Computed values

Within r2SCAN, a Zn substitutional on Ga in GaAu₂PdSc₄ (R3̄m, no. 166) (substituted fraction x = 1/4) is found to have a ΔE_sub of 0.4 eV.

Within GW (G₀W₀@r²SCAN), MgZrTiO5 (Cmc21) is found to have a calculated largest energy gap near the Fermi level of 5.604 eV and a calculated gap between the highest occupied and lowest unoccupied levels of 5.604 eV.

A K substitutional on Ba in MgSrBa₂O (P4/mmm, no. 123) (substituted fraction x = 1/12) was studied in MS-PBEl (remark: doubtful: it includes the strain energy of another functional's geometry), where its ΔE_sub equals 0.7 eV.

a ZnCoY₂(110) slab (Fm3̄m, no. 225) (slab thickness = 12.0 Å) was studied in HSE06, where its average DOS within approximately ±0.2 eV of the Fermi level equals 0.616 states/eV per atom.